{"formula": "stishovite (silicon dioxide)", "sg": "No. 136", "case": "at p = 5 GPa", "xc": "DFT-PBEsol", "volumetric change [%]": -1.651}
{"formula": "trigonal In₂CuAu", "sg": "No. 164", "xc": "DFT (LDA)", "atomic volume [Å^3/atom]": 19}